Calculated properties

Within r²SCAN, the orthorhombic Pt3Ge2(010) surface in Pnma (Ge termination above 2 Pt) is found to have an outer atoms move out from slab middle (Ge) of -0.17 Å.
N on S's site in SrLuCuS3 in Cmcm (site 4c at 0 0.93 0.25, in the growth that favours it most) was studied in r²SCAN with HSE06 band edges (remark: further charges may be stable), where its formation energy with Fermi level at valence band top (charge +1) equals 3.96 eV, its formation energy with Fermi level at valence band top (charge 0) equals 3.12 eV and its formation energy with Fermi level at valence band top (charge -1) equals 3.59 eV.
the tetragonal Ir4Co(101) surface in I4/m (half a plane of Co termination above Ir) was studied in r²SCAN, where its surface energy equals 2.91 J/m2.
Within DD-RSH-CAM, a Nb dopant on a Ti site in tetragonal lead titanate in P4mm (remark: further charges may be stable) is found to have a transition level above valence band (+1/0) of 2.75 eV and a transition level below conduction band (+1/0) of 1.10 eV.
The Y vacancy in trigonal yttrium oxysulfide was studied in r²SCAN with HSE06 band edges (remark: further charges may be stable), where its transition level above valence band (+3/+1) equals 1.09 eV, its transition level below conduction band (+3/+1) equals 3.04 eV, its transition level above valence band (+1/-3) equals 1.27 eV and its transition level below conduction band (+1/-3) equals 2.87 eV.
C on Al's site next to La on Al's site in α-Al2O3 in R-3c was studied in HSE06 (remark: the host may rearrange around C_Al(-2)), where its binding energy (positive if they attract) (C_Al(-2) + La_Al(0) → C_Al–La_Al(-2)) equals 1.29 eV.
The (010) surface of MnTaV2O8 in Cmmm (ending in 2 O over MnTaV2O4) was studied in r²SCAN, where its tensile surface stress averaged over directions equals 1.6 N/m.
Within r²SCAN, a neutral Ag vacancy in AgCd2GaS4 in Pmn21 (Ag-rich) is found to have a unrelaxed formation energy of 1.58 eV.